Computed values

HfSbH in P-6m2 | DFT-r2SCAN | formation enthalpy -0.60 eV/atom
Sm3Si2O6Cl5 in C2/m | r2SCAN shifted to the HSE06 gap | n(589 nm) at 11° from the a axis 1.73 | refractive index (589 nm, 24° from c) 1.74 | index of refraction for b-polarized light (589 nm) 1.79
VInMgCl6 in C2 | r2SCAN+U+rVV10 | μ_0M 0.099 T
InSiSe3 in C2/m | r2SCAN+rVV10 | m*_e (∥ layers) 0.25 mₑ | electron effective mass m_n* (density of states) 0.72 mₑ | electron effective density of states (Nc) at 300 K 1.5e+19 per cm³ | energy difference between the first and second conduction bands 0.32 eV | m_h* 0.90 mₑ | hole effective mass parallel to the layers 0.64 mₑ
Ce2N2Se in P-3m1 | DFT-r2SCAN | energy separation between the two highest valence bands 0.25 eV
CsK3Sb2O5 in Cm | DFT-r2SCAN | energy separation between the two highest valence bands 0.34 eV
Al3Ca6Si8N18 in P1 | DFT-r2SCAN | electron effective mass m_n* (density of states) 4.2 mₑ | electron effective density of states (Nc) at 300 K 2.2e+20 per cm³ | ΔE to next CB (same spin) 3.03 eV | energy offset to the CBM of the other spin channel 3.09 eV | m_h* 3.5 mₑ | hole DOS effective mass 3.5 mₑ
MoV2B2 in P4/mbm | DFT-r2SCAN | mean imaginary dielectric constant ε₂ due to interband transitions at wavelengths of 800 to 2500 nm 44